formula; space group; case; method; remark; formation energy [eV]
Ag3CuPd12; P4/mmm; neutral point defect V_Pd (site 2 of 5), 32-atom supercell, referenced to the pure elements; r²SCAN+D3(BJ)-ATM; -; 1.27
Al3CaFe2; Cmcm; neutral point defect V_Fe, 24-atom supercell, referenced to the pure elements; PET-OMat-S (machine-learned potential); -; 1.46
Cd4Hg3S8Zn; Pm; neutral point defect V_S (site 7 of 8), 32-atom supercell, referenced to the pure elements; r²SCAN+SOC; doubtful: it includes the strain energy of another functional's geometry; 3.01
TaFe2Sn; Fm-3m; neutral Fe vacancy, 32-atom cell, from the pure elements; MS1; "not the ground state; doubtful: it includes the strain energy of another functional's geometry"; -0.20
La2NaTe4Tl; P2/m; neutral point defect La_i, 32-atom supercell, referenced to the pure elements; PET-OMAD-S (machine-learned potential); -; -0.35
Ag3In5Sn; Cm; neutral In vacancy (site 2 of 5), 27-atom cell, from the pure elements; LDA; doubtful: it includes the strain energy of another functional's geometry; 0.80
GeN2Ti3; P63/mmc; neutral point defect V_Ti (6-fold site), 48-atom supercell, referenced to the pure elements; PET-OMAD-S (machine-learned potential); -; 3.89
HfIr2Zn; Fm-3m; neutral point defect V_Ir, 32-atom supercell, referenced to the pure elements; PBEsol; -; 1.75
As2Ga3In4Sb5; P1; neutral point defect Sb_Ga (next to 3 As and 3 Sb), 28-atom supercell, referenced to the pure elements; r2SCAN; -; 0.02
LaS4Tl2Y; P2/m; neutral point defect Tl_La, 32-atom supercell, referenced to the pure elements; PET-OMat-S (machine-learned potential); -; 5.59
GeO5Sr3; P-43m; neutral point defect V_Sr, 36-atom supercell, referenced to the pure elements; r²SCAN+D3(BJ)-ATM; -; 8.02
Ca5Ge3H; I4/mcm; neutral point defect V_H, 36-atom supercell, referenced to the pure elements; LDA; doubtful: it includes the strain energy of another functional's geometry; 0.78